DFT results

PET-OMat-S (machine-learned potential) run on YMnFeSi2 (I-4m2) finished: single-crystal elastic constant C44 = 78.93 GPa, polycrystalline Poisson's ratio ν (Hill average) = 0.274, aggregate compressional wave velocity VP = 6.223 km s⁻¹, speed of sound (shear waves, polycrystal) = 3.470 km s⁻¹, θD^el = 463.0 K
PBEsol run on (10-10) LaVN2 surface (P3121, no. 152), 11.2 Å film finished: work function φ = 3.26 eV